With LDA, we obtain for IrKS₂ (R3m, no. 160) (under uniaxial strain of +3% in the [0001] direction) an E_strained − E_unstrained of 4.537 meV/atom and a uniaxial stress σ (positive in tension) of 2.515 GPa.